DFT results

Within MN12-L, rhombohedral silver bismuth selenide (at 6 GPa) is found to have a median energy of the optical transitions of 2.666 eV.
Within r2SCAN, Ni$_5$Ba$_6$Se$_{15}$ (space group R32, No. 155) is found to have a formation energy of -1.11 eV per atom.
Within rev-vdW-DF2, PtVTe$_4$ (space group P2/m, No. 10) is found to have a mean distance from the V site to its 6 nearest neighbours of 2.725 Å.
Ni$_2$Cu$_6$Ta (space group C2/m, No. 12) was studied in MACE-MPA-0 (machine-learned potential), where its volume equals 12.4 Å³ per atom.
YNaTlCsCl$_6$ (space group F$\bar{4}$3m, No. 216) was studied in optB88-vdW, where its mean electron effective mass equals 0.62 electron masses.
Within HSE06, FeCs$_3$Se$_4$ (space group I4/mmm, No. 139) (remark: not the ground state; doubtful: two programs disagree under PBEsol) is found to have a theoretical band gap of 0.61 eV.
PtRbF$_6$ (space group R$\bar{3}$m, No. 166) was studied in SCAN, where its density of states within about 0.2 eV of the Fermi level equals 1.353 states/eV per atom.
Within rev-vdW-DF2, Bi$_2$CuAuO$_2$S$_2$ (space group P$\bar{4}$m2, No. 115) (remark: doubtful: the gap is so narrow that the bands may be inverted) is found to have a mean electron effective mass of 0.26 electron masses.